Calculated properties

The (110) surface plane of tetragonal Ta2W2VC5 [I4/mmm] (t_film = 4.4 Å) was studied in r2SCAN, where its average nearest-neighbor distance equals 2.098 Å, its film thickness (nucleus to nucleus) equals 2.277 Å and its shortest interatomic distance d_min equals 2.067 Å.
Within r2SCAN, the (110) surface plane of tetragonal Fe8Ga [I4/mmm] (t_film = 11.9 Å) is found to have a work function of 4.8 eV.
tetragonal Ba2NiSbO6 [I4/mmm] was studied in optB88-vdW (remark: doubtful: the average over energy may be far from the value at the Fermi level itself, and can even change the other way), where its electronic DOS in a window of about ±0.4 eV centered on the Fermi energy equals 0.308 states/eV per atom.
SbAsN2O2 [P1] was studied in PBEsol, where its direction-averaged hole mass mh (harmonic mean) equals 2.070 m0, its G_VRH equals 14.59 GPa, its Young's modulus E in the Hill approximation equals 37.25 GPa, its ΔE_mix vs. Cc SbNO and Cc AsNO equals -9.392 meV/atom, its Voigt-Reuss-Hill Poisson ratio ν_VRH equals 0.276 and its longitudinal wave velocity of the polycrystalline aggregate equals 3.403 km s⁻¹.
Within PBEsol, the (101) surface plane of tetragonal CaIr2Zn4 [I4/mmm] (t_film = 4.1 Å) is found to have an electronic DOS in a window of about ±0.2 eV centered on the Fermi energy of 0.509 states/eV per atom.
The (11-20) surface plane of trigonal ZnBi2O6 [P-31m] (t_film = 8.2 Å) was studied in LDA (remark: doubtful: it includes the strain energy of another functional's geometry), where its surface formation energy equals 1.1 J/m2.
A nanosheet of monoclinic HgTeSe2 [C2/m] (3-layer-thick film) was studied in r²SCAN+D3(BJ), where its ionisation energy equals 5.2 eV.
Within PET-OMAD-S (machine-learned potential), a neutral Al vacancy in CaAg2AlS4 [I-42m] (32-atom cell, from the pure elements) is found to have an energy of formation of 4.9 eV.
Within PBEsol, Hf substituting for Zn in ZnTe [F-43m] (1 in 16) is found to have an energy of substitution of 2.0 eV.
Within r²SCAN+D4, monoclinic ordered SrAl0.5In0.5 [Cm] is found to have a calculated bandgap energy of 0.0 eV.
The (100) surface plane of tetragonal Cs2TiBr5I [I4mm] (t_film = 7.7 Å) was studied in LDA, where its ionisation energy equals 6.3 eV.
Within r²SCAN+D4, the (010) surface plane of monoclinic LuBiO4 [C2/c] (t_film = 16.4 Å) is found to have a calculated bandgap energy of 1.1 eV.